First-principles data

| Crystal | Symmetry | System | Functional | Remark | Electron effective mass [mₑ] |
|---|---|---|---|---|---|
| CuInPI | I2_12_12_1 | applied [010]–[001] shear of +4.5% | revPBE | doubtful: the differences between the cells may be largely numerical noise or rounding | 0.07 |